First-principles data

crystal	theory	valence band discontinuity ΔEv (positive if higher in CuAlS2) [eV]	conduction band discontinuity ΔEc (positive if higher in CuAlS2) [eV]
tetragonal CuAlS2(101)/cubic KBr(110) heterointerface, coincidence cell 2	r²SCAN+rVV10 with HSE06 band edges	2.06	-0.323